DFT results

compound, symmetry, system, experimental value, method, calculated smallest direct gap [eV]
Ba₃MgN₂O, P4/mmm, -, -, LAK, 0.523
ordered Mg₀.₂₅Zn₀.₇₅S₀.₅Se₀.₅, R3m, +1% uniaxial strain along [0001], -, M06-HF, 7.672
rock salt MgSe, -, at 1.5 GPa, "MgSe (zinc blende, F-43m) at ambient pressure: band gap = 4.05 eV (300 K)", GLLB-SC, 4.750
half-Heusler RhSnTa, -, -, -, QSGW, 2.044
ILi₂O₆Y, R3̄, -, -, mBEEF, 3.788
wurtzite AlN, P63mc, -1.5% biaxial strain in the (11-20) plane, unstrained AlN (P63mc): band gap = 6.1 eV (direct), PBE0, 6.460
I₂Na₄O, I4/mmm, -, -, MS-PBEl, 2.791
AlB₂N₃, Imm2, -, -, DD-RSH-CAM, 5.657